{"compound": "SnCa2Se4", "space_group": "Pbam, orthorhombic", "method": "r2SCAN+rVV10", "electron effective mass along the b axis [mₑ]": 0.22, "electron effective mass along [100] [mₑ]": 0.34, "me* along c [mₑ]": 0.37}
{"compound": "InNaK2As2", "space_group": "Ibam, orthorhombic", "method": "r2SCAN+rVV10", "me* along c [mₑ]": 0.15, "electron effective mass along [100] [mₑ]": 0.16, "electron effective mass along the b axis [mₑ]": 0.17}
{"compound": "OsRhLi4O6", "space_group": "C2, monoclinic", "method": "r²SCAN", "electron effective mass along [100] [mₑ]": 2.3, "electron effective mass along the b axis [mₑ]": 2.4}
{"compound": "KCaInCl4", "space_group": "I4mm", "method": "r2SCAN+rVV10", "me* (∥ ab) [mₑ]": 0.64}
{"compound": "Ca2YbSb2", "space_group": "P-3m1", "method": "r2SCAN+rVV10", "me* (∥ ab) [mₑ]": 0.44, "me* along c [mₑ]": 0.58}
{"compound": "C14H20N2O4", "space_group": "C2/c, monoclinic", "method": "r2SCAN+rVV10", "effective electron mass m*e (∥ [101]) [mₑ]": 3.9, "electron effective mass along the b axis [mₑ]": 8.8, "electron effective mass at 5° from [10−1] [mₑ]": 20}
{"compound": "CaAgAsO4", "space_group": "I-4", "method": "r²SCAN", "me* (∥ ab) [mₑ]": 0.51, "me* along c [mₑ]": 0.50}
{"compound": "EuGeBr4", "space_group": "C2, monoclinic", "method": "r2SCAN+rVV10", "electron effective mass along the b axis [mₑ]": 0.33, "effective mass mn* for electrons 20° away from the a axis [mₑ]": 1.1, "effective electron mass at 20° to the ab-plane normal [mₑ]": 2.9}
{"compound": "Tl2Cu(CO3)2", "space_group": "P21/c", "method": "r²SCAN", "electron effective mass at 15° from [10−1] [mₑ]": 22, "electron effective mass at 3° from [101] [mₑ]": 40}
{"compound": "TlSO2Br", "space_group": "Pmmn, orthorhombic", "method": "r2SCAN+rVV10", "electron effective mass along [100] [mₑ]": 0.35, "electron effective mass along the b axis [mₑ]": 3.7, "me* along c [mₑ]": 4.5}
{"compound": "MnLa2BaSe5", "space_group": "I4/mcm, tetragonal", "method": "r2SCAN+rVV10", "me* (∥ ab) [mₑ]": 0.45, "me* along c [mₑ]": 1.0}
{"compound": "Sm3TaO7", "space_group": "C2221", "method": "r²SCAN", "me* along c [mₑ]": 0.84, "electron effective mass along the b axis [mₑ]": 2.1, "electron effective mass along [100] [mₑ]": 3.7}